We ran PET-MAD-S 1.6 (machine-learned potential) on ordered Al0.75In0.25Se (space group #221) (uniaxially strained by +1.6% along [110], zero transverse strain) and found that its strain energy is 1.552 meV/atom and its stress along the uniaxial loading direction (positive for tension) is 1.503 GPa.